DFT results

Sn4BiSb3 (Pm-3m)
functional: r²SCAN+rVV10
Bi 6p orbital occupancy per atom: 3.2
barycentre of the filled part of the Bi 6p band referenced to the Fermi energy: -2.98 eV
Sb 5s orbital occupancy per atom: 1.7
barycentre of the filled part of the Sb 5s band referenced to the Fermi energy: -9.07 eV
Sb 5p orbital occupancy per atom: 3.3
barycentre of the filled part of the Sb 5p band referenced to the Fermi energy: -2.80 eV

beta-HfMo2O8 (C2/c)
functional: r2SCAN meta-GGA
Hf 5d orbital occupancy per atom: 1.6
centroid of the occupied Hf 5d PDOS (E_VBM = 0): -3.25 eV
Mo 4d orbital occupancy per atom: 3.3
centroid of the occupied Mo 4d PDOS (E_VBM = 0): -3.81 eV
O 2p orbital occupancy per atom: 4.7
centroid of the occupied O 2p PDOS (E_VBM = 0): -2.18 eV

La2ONBr (C2/m)
functional: r2SCAN meta-GGA
La 5d orbital occupancy per atom: 1.5
centroid of the occupied La 5d PDOS (E_VBM = 0): -2.18 eV
La 4f orbital occupancy per atom: 0.2
centroid of the occupied La 4f PDOS (E_VBM = 0): -1.36 eV
O 2p orbital occupancy per atom: 4.7
centroid of the occupied O 2p PDOS (E_VBM = 0): -2.64 eV

ordered W0.5Mo0.5Ge2 (P4/mmm)
functional: r2SCAN meta-GGA
W 5d orbital occupancy per atom: 5.3
barycentre of the filled part of the W 5d band referenced to the Fermi energy: -2.88 eV
Mo 4d orbital occupancy per atom: 5.6
barycentre of the filled part of the Mo 4d band referenced to the Fermi energy: -2.69 eV
Ge 4s orbital occupancy per atom: 1.3
barycentre of the filled part of the Ge 4s band referenced to the Fermi energy: -9.13 eV

Ba8Bi5At (I-4)
functional: r²SCAN+rVV10
At 6p orbital occupancy per atom: 5.7
centroid of the occupied At 6p PDOS (E_VBM = 0): -4.16 eV

Li3GaSiO5 (Pna21)
functional: r2SCAN meta-GGA
Ga 4s orbital occupancy per atom: 0.5
centroid of the occupied Ga 4s PDOS (E_VBM = 0): -5.83 eV
Ga 4p orbital occupancy per atom: 0.8
centroid of the occupied Ga 4p PDOS (E_VBM = 0): -3.68 eV
Si 3p orbital occupancy per atom: 0.9
centroid of the occupied Si 3p PDOS (E_VBM = 0): -3.51 eV

NaIBr (C2/m)
functional: r²SCAN+rVV10
I 5p orbital occupancy per atom: 5.1
centroid of the occupied I 5p PDOS (E_VBM = 0): -2.06 eV
Br 4p orbital occupancy per atom: 5.7
centroid of the occupied Br 4p PDOS (E_VBM = 0): -2.31 eV

Sr3(SeO3)2I2 (C2)
functional: r2SCAN meta-GGA
Se 4p orbital occupancy per atom: 2.1
centroid of the occupied Se 4p PDOS (E_VBM = 0): -5.09 eV
I 5p orbital occupancy per atom: 5.7
centroid of the occupied I 5p PDOS (E_VBM = 0): -1.02 eV
O 2p orbital occupancy per atom: 5.0
centroid of the occupied O 2p PDOS (E_VBM = 0): -2.87 eV

Sc11Zn4In9 (Cmmm)
functional: r2SCAN meta-GGA
In 5p orbital occupancy per atom: 2.6
barycentre of the filled part of the In 5p band referenced to the Fermi energy: -2.68 eV

Sc2Ni5AlB2 (P4/mbm)
functional: r2SCAN meta-GGA
Sc 3d orbital occupancy per atom: 1.9
barycentre of the filled part of the Sc 3d band referenced to the Fermi energy: -2.88 eV
Ni 3d orbital occupancy per atom: 8.8
barycentre of the filled part of the Ni 3d band referenced to the Fermi energy: -2.68 eV
Al 3p orbital occupancy per atom: 2.6
barycentre of the filled part of the Al 3p band referenced to the Fermi energy: -3.62 eV

Mg5Rh4Ag (P4/mmm)
functional: r2SCAN meta-GGA
Rh 4d orbital occupancy per atom: 8.9
barycentre of the filled part of the Rh 4d band referenced to the Fermi energy: -1.81 eV
Ag 4d orbital occupancy per atom: 9.9
barycentre of the filled part of the Ag 4d band referenced to the Fermi energy: -5.44 eV

MgNiSi2 (Cmcm)
functional: r2SCAN meta-GGA
Ni 3d orbital occupancy per atom: 8.9
barycentre of the filled part of the Ni 3d band referenced to the Fermi energy: -3.47 eV
Si 3p orbital occupancy per atom: 3.2
barycentre of the filled part of the Si 3p band referenced to the Fermi energy: -4.88 eV

TiNbMnFe (P4mm)
functional: r2SCAN meta-GGA
Fe 3d orbital occupancy per atom: 6.9
barycentre of the filled part of the Fe 3d band referenced to the Fermi energy: -1.88 eV

Sc5Cu2Sb (I4/mcm)
functional: r2SCAN meta-GGA
Sb 5p orbital occupancy per atom: 4.1
barycentre of the filled part of the Sb 5p band referenced to the Fermi energy: -3.35 eV

Hf4C3S (R-3m)
functional: r2SCAN meta-GGA
Hf 5d orbital occupancy per atom: 2.8
C 2p orbital occupancy per atom: 3.4
barycentre of the filled part of the C 2p band referenced to the Fermi energy: -3.98 eV
S 3p orbital occupancy per atom: 4.7
barycentre of the filled part of the S 3p band referenced to the Fermi energy: -5.90 eV

Ba8IrPdAu2 (P2/m)
functional: r2SCAN meta-GGA
Ba 5p orbital occupancy per atom: 6.0
barycentre of the filled part of the Ba 5p band referenced to the Fermi energy: -14.31 eV
Ir 5d orbital occupancy per atom: 8.9
barycentre of the filled part of the Ir 5d band referenced to the Fermi energy: -1.90 eV
Pd 4d orbital occupancy per atom: 9.7
barycentre of the filled part of the Pd 4d band referenced to the Fermi energy: -2.86 eV

Rb2ScInO4 (P-3m1)
functional: r2SCAN meta-GGA
Rb 4p orbital occupancy per atom: 5.9
centroid of the occupied Rb 4p PDOS (E_VBM = 0): -10.07 eV
Sc 3d orbital occupancy per atom: 1.2
centroid of the occupied Sc 3d PDOS (E_VBM = 0): -1.73 eV
In 5s orbital occupancy per atom: 0.6
centroid of the occupied In 5s PDOS (E_VBM = 0): -4.11 eV

SnV3S6 (P63/mcm)
functional: r2SCAN meta-GGA
Sn 5s orbital occupancy per atom: 1.9
centroid of the occupied Sn 5s PDOS (E_VBM = 0): -6.04 eV
Sn 5p orbital occupancy per atom: 1.6
V 3d orbital occupancy per atom: 3.8
centroid of the occupied V 3d PDOS (E_VBM = 0): -2.49 eV
S 3p orbital occupancy per atom: 4.5

Cs4V2O3S4 (Pnma)
functional: r²SCAN+rVV10
S 3p orbital occupancy per atom: 4.9
centroid of the occupied S 3p PDOS (E_VBM = 0): -1.22 eV

SrPtIrO6 (P312)
functional: r2SCAN meta-GGA
Pt 5d orbital occupancy per atom: 7.5
centroid of the occupied Pt 5d PDOS (E_VBM = 0): -4.04 eV
Ir 5d orbital occupancy per atom: 6.2
centroid of the occupied Ir 5d PDOS (E_VBM = 0): -4.78 eV
O 2p orbital occupancy per atom: 4.9
centroid of the occupied O 2p PDOS (E_VBM = 0): -3.66 eV

La2Pd4GaAs3 (P-4m2)
functional: r2SCAN meta-GGA
La 5d orbital occupancy per atom: 2.1
barycentre of the filled part of the La 5d band referenced to the Fermi energy: -2.64 eV
La 4f orbital occupancy per atom: 0.2
barycentre of the filled part of the La 4f band referenced to the Fermi energy: -1.90 eV
Pd 4d orbital occupancy per atom: 9.2
barycentre of the filled part of the Pd 4d band referenced to the Fermi energy: -3.52 eV

Ba2Ag3Ga5 (P-4m2)
functional: r2SCAN meta-GGA
Ga 4p orbital occupancy per atom: 2.4
barycentre of the filled part of the Ga 4p band referenced to the Fermi energy: -2.76 eV

Mg2Rh3In5 (C2/c)
functional: r2SCAN meta-GGA
Rh 4d orbital occupancy per atom: 8.6
barycentre of the filled part of the Rh 4d band referenced to the Fermi energy: -2.37 eV
In 5s orbital occupancy per atom: 1.1
barycentre of the filled part of the In 5s band referenced to the Fermi energy: -5.94 eV
In 5p orbital occupancy per atom: 2.2
barycentre of the filled part of the In 5p band referenced to the Fermi energy: -3.45 eV

AgIn2S3Cl (R-3m)
functional: r2SCAN meta-GGA
Ag 4d orbital occupancy per atom: 9.8
centroid of the occupied Ag 4d PDOS (E_VBM = 0): -2.71 eV
In 5s orbital occupancy per atom: 0.9
centroid of the occupied In 5s PDOS (E_VBM = 0): -5.91 eV
In 5p orbital occupancy per atom: 1.5
S 3p orbital occupancy per atom: 4.7